DFT results

RPBE//rev-vdW-DF2 predicts that the reaction CHCHCHCHC(CH)O* + O* → CHCHCHCHC(C)O* + OH* on Ir(211) has a transition-state energy relative to the separately adsorbed reactants of 1.60 eV.

rev-vdW-DF2 gives the reaction Cu(P(CH3)3)(acac)* + H* → Cu(P(CH3)3)* + Hacac* on Al-terminated θ-CuAl2(001) (Hacac: acetylacetone (enol), acac: acetylacetonate) (remark: this method missed its lab check; a bond is so stretched that an adsorbate may be little more than its pieces; the barrier may be far too high, as the path may not begin at the reactant's lowest pose; probably too high; only an estimate, as no saddle converged) a transition-state energy relative to the separately adsorbed reactants of 1.76 eV.

optB88-vdW//rev-vdW-DF2 predicts that the reaction Al(CH3)3* + ScI3* → Al(CH3)3I* + ScI2* on Al/Sc-terminated Al3Sc(111) (remark: the same calculation in rev-vdW-DF2 missed its lab check; the saddle is only one stage's, and another may be higher; DFT didn't follow the whole path; the top lies below the separated reactants or products) has a transition-state energy relative to the separately adsorbed reactants of 0.73 eV.

rev-vdW-DF2 gives the bimolecular surface reaction of MoOF₄ and Si(CH₃)₃ adsorbates to MoOF₃ and SiF(CH₃)₃ adsorbates on the (110) face of molybdenum (remark: this method missed its lab check; only an estimate, as no saddle converged) a transition-state energy relative to the separately adsorbed reactants of 0.56 eV.

rev-vdW-DF2 predicts that *CH₃CH + *O → *CH₂CH + *OH on Rh(211) (remark: this method missed its lab check) has a transition-state energy relative to the separately adsorbed reactants of 0.98 eV.

rev-vdW-DF2 gives *NH₃ + *I → *NH₂ + *HI on Cu(111) (remark: this method missed its lab check; only an estimate, as no saddle converged) a transition-state energy relative to the separately adsorbed reactants of 2.17 eV.

optB88-vdW//rev-vdW-DF2 predicts that the reaction H2O* + O* → 2 OH* on Si-terminated tetragonal MoSi2(112) (remark: the same calculation in rev-vdW-DF2 missed its lab check; a lower minimum lies just before the saddle; the top lies below the separated reactants or products) has a transition-state energy relative to the separately adsorbed reactants of -0.25 eV.

r²SCAN+rVV10//rev-vdW-DF2 gives the step in which adsorbed TiF₄ and adsorbed AlCl₂ react to give adsorbed AlCl₂F and adsorbed TiF₃ on Al-terminated Al₃Ti(110) (remark: the same calculation in rev-vdW-DF2 missed its lab check) a transition-state energy relative to the separately adsorbed reactants of 0.62 eV.

r²SCAN+rVV10//rev-vdW-DF2 predicts that the elementary step Al(CH₃CH(CH₂)CH₃)3F* + IrF₅* → Al(CH₃CH(CH₂)CH₃)2F* + Ir(CH₃CH(CH₂)CH₃)F₅* on the mixed Al/Ir termination of IrAl(110) (remark: the same calculation in rev-vdW-DF2 missed its lab check; a bond is so stretched that an adsorbate may be little more than its pieces; the path may rise further; the barrier may be far too high, as the path may not begin at the reactant's lowest pose; the path may not begin at the reactant's pose; only an estimate, as no saddle converged) has a transition-state energy relative to the separately adsorbed reactants of 3.01 eV.

optB88-vdW//rev-vdW-DF2 gives the bimolecular surface reaction of Al(CH₃)₂ and WOF₄ adsorbates to Al(CH₃)₂F and WOF₃ adsorbates on the (110) face of tungsten (remark: the same calculation in rev-vdW-DF2 missed its lab check; only an estimate, as no saddle converged; the top lies below the separated reactants or products) a transition-state energy relative to the separately adsorbed reactants of -0.04 eV.

rev-vdW-DF2 gives HfCl₄* + H* → HfCl₃* + HCl* on HfN(100) (Hf/N termination) (remark: this method missed its lab check; the program warned about an electronic state; freeing the products takes more than this barrier; probably too high; only an estimate, as no saddle converged; a reactant or product has no intact minimum) a transition-state energy relative to the separately adsorbed reactants of 2.91 eV.

RPBE//rev-vdW-DF2 gives the reaction Ru(hfac)* + H* → Ru* + Hhfac* on Ru(0001) (Hhfac: hexafluoroacetylacetone (enol), hfac: hexafluoroacetylacetonate) (remark: the saddle is only one stage's, and another may be higher; the barrier may be far too high, as the path may not begin at the reactant's lowest pose; DFT didn't follow the whole path) a transition-state energy relative to the separately adsorbed reactants of 1.82 eV.

rev-vdW-DF2 predicts that the reaction Al(C2H5)3* + Ti(CH3)Cl3* → Al(C2H5)3Cl* + Ti(CH3)Cl2* on Al-terminated γ-TiAl(110) (remark: this method missed its lab check; the saddle is only one stage's, and another may be higher; DFT didn't follow the whole path) has a transition-state energy relative to the separately adsorbed reactants of 0.76 eV.

r²SCAN+rVV10//rev-vdW-DF2 gives the reaction of the adsorbed tetramethylethylenediamine complex Co(tmeda)Cl₂ with adsorbed Al(C₂H₅)₂ to yield the adsorbates Co(tmeda)Cl and Al(C₂H₅)₂Cl on CoAl(110) terminated by aluminum and cobalt (tmeda: tetramethylethylenediamine) (remark: the same calculation in rev-vdW-DF2 missed its lab check; the energy of spin polarization is rev-vdW-DF2's; may be too high, as its change with spin is borrowed; only an estimate, as no saddle converged; the slab's lower magnetic state isn't used) a transition-state energy relative to the separately adsorbed reactants of 0.31 eV.

optB88-vdW//rev-vdW-DF2 gives the reaction Mo(NH)F* + H* → Mo(NH)* + HF* on Mo/N-terminated β-Mo2N(001) (remark: the same calculation in rev-vdW-DF2 missed its lab check; the barrier may be far too high, as the path may not begin at the reactant's lowest pose) a transition-state energy relative to the separately adsorbed reactants of 2.71 eV.

RPBE//rev-vdW-DF2 gives NH₃* + Cl* → NH₂* + HCl* on RhAl(110) (Al/Rh termination) (remark: only an estimate, as no saddle converged) a transition-state energy relative to the separately adsorbed reactants of 1.56 eV.

RPBE//rev-vdW-DF2 gives the reaction Pt(MeCp)(CH3)3* + H* → Pt(CH3)3* + MeCpH* on Si-terminated PtSi(011) (axes b < a < c) (MeCpH: 1-methylcyclopentadiene) (remark: the saddle is only one stage's, and another may be higher; a much lower path may exist; DFT didn't follow the whole path) a transition-state energy relative to the separately adsorbed reactants of 1.67 eV.

r²SCAN+rVV10//rev-vdW-DF2 predicts that the reaction NH3* + Cl* → NH2* + HCl* on Ni/Si-terminated NiSi(111) (remark: the same calculation in rev-vdW-DF2 missed its lab check) has a transition-state energy relative to the separately adsorbed reactants of 1.63 eV.

rev-vdW-DF2 predicts that NH₃* + Cl* → NH₂* + HCl* on CoSi(100) (Co/Si termination) (remark: this method missed its lab check) has a transition-state energy relative to the separately adsorbed reactants of 1.14 eV.

r²SCAN+rVV10//rev-vdW-DF2 gives the reaction IrF2* + H* → IrF* + HF* on Si-terminated IrSi(011) (axes b < a < c) (remark: the same calculation in rev-vdW-DF2 missed its lab check; an earlier saddle may be higher) a transition-state energy relative to the separately adsorbed reactants of 0.32 eV.

RPBE//rev-vdW-DF2 predicts that Si₂H₆* + I* → SiH₃SiH₂* + HI* on Si-terminated Mo₃Si(110) (remark: an adsorbate has partly split) has a transition-state energy relative to the separately adsorbed reactants of 1.55 eV.

r²SCAN+rVV10//rev-vdW-DF2 gives *CHCHCHCHCH + *O → *CHCHCHCHC + *OH on Co(0001) (remark: the same calculation in rev-vdW-DF2 missed its lab check) a transition-state energy relative to the separately adsorbed reactants of 1.22 eV.

r²SCAN+rVV10//rev-vdW-DF2 predicts that the elementary step *RuCl₂(CO)₃ + *SiI₃ → *RuCl(CO)₃ + *SiClI₃ on the Ru–Si-terminated RuSi(110) surface (CsCl structure) (remark: the same calculation in rev-vdW-DF2 missed its lab check; further bonds break past the saddle; the top lies below the separated reactants or products) has a transition-state energy relative to the separately adsorbed reactants of 0.86 eV.

optB88-vdW//rev-vdW-DF2 gives Si* + TaCl₅* → SiCl* + TaCl₄* on Si-terminated TaSi₂(10-12) (remark: the same calculation in rev-vdW-DF2 missed its lab check; the barrier may be far too high, as the path may not begin at the reactant's lowest pose) a transition-state energy relative to the separately adsorbed reactants of 0.99 eV.